Simulation summary

## bare W(110), surface W atom (bonded to 10 W, and to Cl and Al of the adsorbate; 0.1 Å above the adsorbate-free surface's top heavy atom; one of 2 alike) beside reacted AlCl3 (split into AlCl (on W) and 2 × Cl (on W)), coverage 0.88 per nm²
RPBE ΔSCF on r2SCAN+rVV10 geometries results
remark: its lab check passed, but had no case like this; other products may be lower
binding energy of the W 4f7/2 photoemission line (zero at the Fermi level, calibrated using one measured line): 31.15 eV
binding energy offset of the tungsten 4f7/2 photoemission peak from the substrate's own peak: -0.24 eV